| crystal | case | functional | remark | d_SAM (top uncoated-surface atom to top adsorbate atom, excl. H) [Å] |
|---|---|---|---|---|
| bare Mo(110) surface | ordered monolayer of the alcohol C4H10O (R-OH → RO* + ½ H2, R = butyl), 1-molecule cell, 4.77 molecules/nm² | rev-vdW-DF2 | this kind of calculation missed its lab check | 5.7 |
| uncoated AlN(10-10) substrate | ordered monolayer of the thiol C2H6S (R-SH → RS* + H*, R = ethyl, H* on a surface anion), 1-molecule cell, 3.24 molecules/nm² | rev-vdW-DF2 | this kind of calculation missed its lab check | 3.7 |
| bare W(110) surface | ordered monolayer of the carboxylic acid C12H22O2 (R-COOH → RCOO* + ½ H2, R = undec-10-enyl), 2-molecule cell, 4.04 molecules/nm² | rev-vdW-DF2 | this kind of calculation missed its lab check; a carboxylate has bent over, and binds through its carbon too | 12.5 |
| bare β-Ga2O3(010) | ordered monolayer of the sulfonic acid C12H26O3S (R-SO3H → RSO3* + H*, R = dodecyl, H* on a surface anion), 2.91 molecules per nm², 2 per cell | rev-vdW-DF2 | this kind of calculation missed its lab check | 11.0 |
| uncoated rutile-phase TiO2(110) | ordered monolayer of the carboxylic acid C3H6O2 (R-COOH → RCOO* + H*, R = ethyl, H* on a surface anion), 1-molecule cell, 2.61 molecules/nm² | rev-vdW-DF2 | this kind of calculation missed its lab check; sensitive to the slab's thickness | 3.4 |
| bare MgO(100) | ordered monolayer of the sulfonic acid C6H6O3S (R-SO3H → RSO3* + H*, R = phenyl, H* on a surface anion), 3.25 molecules per nm², 2 per cell | rev-vdW-DF2 | this kind of calculation missed its lab check | 7.2 |
| hydrogen-terminated silicon (110) surface with a single hydrogen atom on every outermost silicon atom | ordered monolayer of the alkene C20H40 (Si-H* + R-CH=CH2 → Si-CH2CH2R*, R = octadecyl), 2-molecule cell, 3.19 molecules/nm² | rev-vdW-DF2 | this kind of calculation missed its lab check | 16.1 |
| bare Co(0001) | ordered monolayer of the phosphonic acid C11H26NO3P (R-PO(OH)2 → RPO3H* + ½ H2, R = 11-aminoundecyl), 3.81 molecules per nm², 1 per cell | rev-vdW-DF2 | this kind of calculation missed its lab check | 12.4 |
| bare Ti(0001) surface | ordered monolayer of the amine C8H19N (R-NH2 → RNH2*, R = octyl), 2-molecule cell, 3.85 molecules/nm² | rev-vdW-DF2 | this kind of calculation missed its lab check; r2SCAN+rVV10's magnetism here may be an artefact; without spin, though the layer may be magnetic | 9.2 |
| bare Ni(111) surface | ordered monolayer of the phosphonic acid C8H19O3P (R-PO(OH)2 → RPO3H* + ½ H2, R = octyl), 1-molecule cell, 3.85 molecules/nm² | rev-vdW-DF2 | this kind of calculation missed its lab check | 10.0 |